rev-vdW-DF2 run on MoCl5 on the (321) surface of molybdenum precovered with 16.2 boron atoms per nm², surface cell area 1.11 nm² (remark: this method missed its lab check on clean surfaces; it may split as it lands; the search may have missed a lower arrangement of the layer) finished: adsorption energy ΔE_ads (exothermic negative) = -4.24 eV
r2SCAN+rVV10 run on freestanding HfO2 membrane with (111) faces and 6 cation layers, derived from the polar oIII polymorph (Pca2_1), polarization ∥ c, OH⁻ on +P and H⁺ on −P, 1 of each per 45 Å² cell, with 2 Al_Hf and 1 O vacancy, dopants placed mid-slab (remark: not checked against measurements; the doped film is only metastable; sensitive to the arrangement of H; the k-mesh can miss a band edge) finished: ionization energy at the positive polar face = 6.51 eV, IP on the negative side of the polarization = 5.81 eV, electron affinity (EA) on the face with positive polarisation charge = 2.16 eV, EA of the negatively polarized surface = 1.46 eV, calculated band gap Eg (counting any surface states) = 4.3 eV
rev-vdW-DF2 run on Ru(dmbd)(CO)3 adsorbed on Ru(10-15) precovered with 1.2 dmbd per nm², 1.69 nm² cell, dmbd: 2,3-dimethylbutadiene (remark: this method missed its lab check on clean surfaces; an adsorbed state may be short-lived) finished: adsorption energy ΔE_ads (exothermic negative) = -4.23 eV
r2SCAN run on amorphous InGaZnO_x (In/Ga/Zn molar ratio 1/1/2), O atom (bonded to 2 In and 2 Zn; 3.02 Å from the defect) at an O vacancy with one H 3.7 Å away (charge -1; as H on metal; the missing O was bonded to 2 Ga and 1 Zn; the metals nearest to the vacant site are Zn at 1.4 Å, In at 1.9 Å, Zn at 2.3 Å, Ga at 3.0 Å and Zn at 3.3 Å) (remark: such values missed their lab check; a learned potential made the glass; metals trap two of the electrons, and in HSE06 such forms are almost never as stable as charge +1) finished: ¹⁷O quadrupole coupling C_Q (eQV_zz/h) = -2.65 MHz, ηQ = 0.24
LAK on r2SCAN geometries run on amorphous In-Ga-O with In:Ga = 1:5, Ga atom (bonded to 4 O; 3.84 Å from the defect) at an O vacancy holding one H (charge -1; as H on metal; the missing O was bonded to 1 In and 2 Ga; nearest metals Ga at 1.3 Å, Ga at 1.8 Å, In at 2.4 Å, Ga at 3.1 Å and Ga at 3.6 Å) (remark: such values missed their lab check; a learned potential made the glass; the structure isn't a minimum in HSE06; it may ionize in a larger cell; metals trap two of the electrons, and in HSE06 such forms are almost never as stable as charge +1) finished: C_Q (e²qQ/h) of ⁷¹Ga = -18.9 MHz
HSE06 ΔSCF run on atomistic model 3 of SiO2 on the (001) surface of silicon, Si atom (bonded to 3 Si at 2.30 to 2.42 Å; 2.5 Å from the defect's centre; 2.3 Å into the Si from the interface) at a Si vacancy with added 2 H (charge -1; spin moment 1 μB; 3.4 Å into the Si from the interface) in a stack (remark: atoms' shifts narrowly missed their lab check; one small model of the interface; the mean of any spin-split line; the frozen core made Si's shifts 12% too large in test molecules) finished: Si 2p binding energy shift with respect to the average in the interior of defect-free silicon = -1.17 eV
r2SCAN+rVV10 run on (0001)-oriented LaF3 surface, reaction La* + 3 F* + 3 H2O(g) → La vacancy + La(OH)3(g) + 3 HF(g) at a top La atom (originally bonded to 9 F), 1.33 nm² surface cell (remark: this method missed its lab check on which materials etch) finished: overall reaction energy per atom removed = 8.51 eV
r2SCAN on HSE06 geometries run on InGaZnO4 [P2/m], tungsten substituting for indium paired with magnesium substituting for zinc, Ga and Zn ordered in rows, charge +2, spin 1/2, on the In site with 6 O at a mean 2.19 Å, about C1 symmetry, nucleus: Ga with 5 O at 1.85 to 2.11 Å, 3.63 Å from the atom with the most spin (remark: sensitive to the k-mesh) finished: CQ(⁶⁹Ga) = 20.9 MHz, Voronoi spin population of the atom = 0.003 electrons